Relaxed structures from a DFT study of Cr at the coincidence interface of Ir(111) with O-terminated α-quartz SiO2(0001)

They can include metastable forms and reference structures, such as a clean host or a free molecule. Learned potentials proposed many of the starting structures, and made any amorphous part.

A slab (CrIr77O48Si20, net moment 1.5 μB), relaxed in r2SCAN with the first 25 atoms held:
146
Lattice="9.5154 2.3545 0 -6.7967 7.0634 0 0 0 35.48" pbc="T T F"
Si 3.661 5.939 15.06
Si 1.976 1.242 15.155
Si 6.921 3.018 15.202
Si -1.114 5.531 15.216
O 3.867 4.544 15.885
O -5.101 6.904 15.916
O 6.925 4.425 15.984
O 2.847 6.952 16.038
O -1.066 4.178 16.082
O 1.692 2.418 16.311
O -1.355 6.789 16.251
O 6.952 1.861 16.377
Ir 4.201 4.455 17.87
Ir -5.232 6.776 17.913
Ir 0.219 2.044 17.989
Ir 2.89 2.078 17.992
Ir 5.61 2.068 18.002
Ir 8.272 2.054 17.991
Ir -3.903 4.432 18.013
Ir -1.19 4.361 18.028
Ir 1.52 4.444 18.036
Ir 6.935 4.45 17.953
Ir -2.529 6.747 17.958
Ir 0.112 6.715 18.015
Ir 2.864 6.812 17.964
O -1.041 1.638 6.5
O 3.726 2.917 6.501
O -4.225 4.851 6.527
O 0.685 6.329 6.506
O -1.401 2.834 7.516
O -4.847 6.004 7.455
O 0.134 7.453 7.517
O 3.142 3.935 7.604
Si -0.589 1.529 8.051
Si 4.139 2.728 8.055
Si -3.873 4.876 8.107
Si 0.969 6.18 8.091
O 0.94 1.609 8.489
O 5.606 3.061 8.578
O -2.441 5.326 8.645
O 2.402 6.422 8.738
O 3.524 1.546 8.962
O 0.18 5.119 9.011
O 8.183 2.91 9.091
O 4.995 6.157 9.129
Si 2.058 1.342 9.617
Si 6.703 2.782 9.725
Si -1.273 5.021 9.711
Si 3.531 6.043 9.821
O -4.832 6.917 10.246
O -1.454 3.533 10.309
O -0.257 8.362 10.316
O 3.302 4.564 10.438
O 1.864 2.395 10.827
O 6.531 3.853 10.932
O -1.365 6.075 10.934
O 3.448 7.107 11.031
Si -2.21 2.788 11.53
Si -5.53 6.185 11.521
Si -0.685 7.407 11.542
Si 2.51 3.68 11.554
O -6.775 7.063 12.049
O 1.282 4.504 12.214
O -3.247 3.762 12.279
O 0.667 7.043 12.355
O -1.779 8.107 12.485
O -1.097 2.329 12.596
O 3.565 3.221 12.683
O -4.463 6.011 12.726
Si -0.341 1.057 13.213
Si 1.255 5.795 13.199
Si -3.583 4.847 13.436
Si 4.417 2.133 13.512
O 2.784 5.937 13.696
O 1.01 1.568 13.915
O -2.246 5.497 14.062
O 8.233 2.719 14.318
O 5.638 2.867 14.254
O 0.323 5.648 14.499
O 3.489 1.396 14.612
O 5.119 6.503 14.637
Ir -1.186 1.298 20.097
Ir 4.239 1.306 20.116
Ir 5.588 3.658 20.106
Ir -3.91 6.013 20.12
Ir 1.524 6.014 20.11
Ir 4.231 6.012 20.137
Ir 2.894 8.372 20.095
Ir 1.534 1.281 20.174
Ir -2.569 3.628 20.157
Ir 0.167 3.637 20.182
Ir 2.902 3.656 20.163
Ir -1.206 5.981 20.189
Ir 0.159 8.354 20.214
Ir 0.165 0.499 22.353
Ir -1.199 2.848 22.35
Ir 6.962 2.849 22.382
Ir 1.53 2.85 22.387
Ir 4.241 2.85 22.354
Ir -2.555 5.211 22.377
Ir 0.164 5.203 22.365
Ir 2.889 5.21 22.364
Ir 5.595 5.199 22.378
Ir -3.917 7.555 22.359
Ir -1.19 7.564 22.392
Ir 1.527 7.557 22.355
Ir 4.241 7.558 22.385
Ir 0.169 2.068 24.6
Ir 2.883 2.069 24.607
Ir 5.6 2.07 24.608
Ir 8.323 2.072 24.6
Ir -3.915 4.42 24.604
Ir -1.202 4.422 24.59
Ir 1.525 4.418 24.601
Ir 4.25 4.423 24.59
Ir 6.967 4.421 24.597
Ir -5.273 6.768 24.584
Ir -2.559 6.779 24.601
Ir 0.167 6.774 24.601
Ir 2.882 6.771 24.595
Ir -1.181 1.293 26.808
Ir 1.524 1.301 26.835
Ir 4.231 1.289 26.806
Ir -2.556 3.642 26.799
Ir 0.181 3.631 26.826
Ir 2.869 3.628 26.839
Ir 5.6 3.644 26.798
Ir -3.916 5.991 26.805
Ir -1.194 5.989 26.797
Ir 1.527 5.98 26.8
Ir 4.242 5.992 26.814
Ir 0.167 8.347 26.822
Ir 2.889 8.348 26.792
Ir 0.146 0.495 28.968
Ir -1.209 2.844 28.968
Ir 4.262 2.836 28.969
Ir 6.969 2.865 28.983
Ir -2.538 5.206 28.974
Ir 0.174 5.225 28.967
Ir 2.883 5.226 28.974
Ir 5.596 5.2 28.976
Ir -3.896 7.551 28.972
Ir -1.203 7.561 28.981
Ir 1.532 7.553 28.98
Ir 4.241 7.575 28.978
Cr 1.527 2.856 29.067

A slab (CrIr78O48Si20, net moment 2.4 μB), relaxed in r2SCAN with the first 25 atoms held:
147
Lattice="9.5154 2.3545 0 -6.7967 7.0634 0 0 0 35.48" pbc="T T F"
Si 3.661 5.939 15.06
Si 1.976 1.242 15.155
Si 6.921 3.018 15.202
Si -1.114 5.531 15.216
O 3.867 4.544 15.885
O -5.101 6.904 15.916
O 6.925 4.425 15.984
O 2.847 6.952 16.038
O -1.066 4.178 16.082
O 1.692 2.418 16.311
O -1.355 6.789 16.251
O 6.952 1.861 16.377
Ir 4.201 4.455 17.87
Ir -5.232 6.776 17.913
Ir 0.219 2.044 17.989
Ir 2.89 2.078 17.992
Ir 5.61 2.068 18.002
Ir 8.272 2.054 17.991
Ir -3.903 4.432 18.013
Ir -1.19 4.361 18.028
Ir 1.52 4.444 18.036
Ir 6.935 4.45 17.953
Ir -2.529 6.747 17.958
Ir 0.112 6.715 18.015
Ir 2.864 6.812 17.964
O -1.037 1.631 6.498
O 3.728 2.912 6.499
O -4.233 4.866 6.528
O 0.682 6.345 6.506
O -1.398 2.829 7.511
O -4.855 6.014 7.462
O 0.127 7.463 7.521
O 3.145 3.931 7.602
Si -0.586 1.525 8.05
Si 4.142 2.724 8.053
Si -3.881 4.883 8.109
Si 0.962 6.188 8.092
O 0.942 1.608 8.489
O 5.608 3.058 8.576
O -2.447 5.327 8.645
O 2.395 6.426 8.742
O 3.527 1.543 8.96
O 0.173 5.122 9.004
O 8.185 2.908 9.09
O 4.987 6.16 9.126
Si 2.06 1.34 9.616
Si 6.705 2.781 9.724
Si -1.277 5.022 9.709
Si 3.525 6.045 9.822
O -4.83 6.915 10.246
O -1.455 3.534 10.307
O -0.256 8.362 10.318
O 3.298 4.566 10.437
O 1.866 2.393 10.826
O 6.532 3.854 10.929
O -1.367 6.076 10.932
O 3.446 7.108 11.033
Si -2.21 2.788 11.528
Si -5.53 6.186 11.521
Si -0.684 7.406 11.542
Si 2.51 3.679 11.554
O -6.774 7.066 12.049
O 1.282 4.5 12.217
O -3.247 3.762 12.278
O 0.668 7.04 12.353
O -1.777 8.105 12.487
O -1.098 2.33 12.595
O 3.568 3.22 12.68
O -4.463 6.012 12.727
Si -0.342 1.058 13.213
Si 1.255 5.793 13.2
Si -3.583 4.847 13.436
Si 4.417 2.132 13.512
O 2.784 5.936 13.696
O 1.009 1.569 13.916
O -2.246 5.497 14.062
O 8.233 2.719 14.317
O 5.638 2.867 14.254
O 0.323 5.648 14.5
O 3.489 1.397 14.611
O 5.119 6.503 14.637
Ir -1.187 1.298 20.098
Ir 4.239 1.303 20.116
Ir 5.588 3.659 20.107
Ir -3.912 6.013 20.118
Ir 1.523 6.013 20.11
Ir 4.23 6.01 20.134
Ir 2.893 8.371 20.095
Ir 1.533 1.279 20.175
Ir -2.567 3.631 20.155
Ir 0.164 3.637 20.184
Ir 2.902 3.655 20.165
Ir -1.208 5.979 20.191
Ir 0.158 8.353 20.213
Ir 0.164 0.498 22.353
Ir -1.203 2.846 22.352
Ir 1.53 2.85 22.382
Ir 6.959 2.847 22.382
Ir 4.24 2.85 22.355
Ir -2.561 5.212 22.381
Ir 0.164 5.201 22.366
Ir 2.889 5.208 22.364
Ir 5.594 5.198 22.375
Ir -3.921 7.555 22.36
Ir -1.19 7.563 22.394
Ir 1.527 7.556 22.356
Ir 4.238 7.553 22.382
Ir 0.166 2.065 24.597
Ir 2.884 2.063 24.606
Ir 5.6 2.068 24.607
Ir 8.319 2.071 24.6
Ir -3.913 4.422 24.599
Ir -1.203 4.419 24.596
Ir 1.52 4.42 24.6
Ir 4.243 4.42 24.603
Ir 6.968 4.424 24.59
Ir -5.275 6.765 24.588
Ir -2.557 6.768 24.597
Ir 0.159 6.779 24.593
Ir 2.881 6.774 24.595
Ir -1.197 1.285 26.801
Ir 1.531 1.285 26.804
Ir 4.236 1.285 26.799
Ir -2.562 3.637 26.811
Ir 0.172 3.638 26.8
Ir 2.881 3.635 26.825
Ir 5.592 3.643 26.801
Ir -3.92 5.995 26.819
Ir -1.187 5.99 26.814
Ir 1.523 5.985 26.79
Ir 4.237 5.981 26.815
Ir 0.163 8.347 26.821
Ir 2.882 8.346 26.799
Ir 0.162 0.496 28.972
Ir -1.195 2.848 28.975
Ir 1.472 2.819 29.026
Ir 4.298 2.824 29.02
Ir 6.962 2.858 28.979
Ir -2.553 5.212 28.979
Ir 0.157 5.203 28.979
Ir 5.612 5.212 28.984
Ir 2.875 5.267 29.023
Ir -3.91 7.554 28.983
Ir -1.198 7.555 28.98
Ir 1.527 7.563 28.975
Ir 4.24 7.559 28.982
Cr 2.885 3.632 30.933
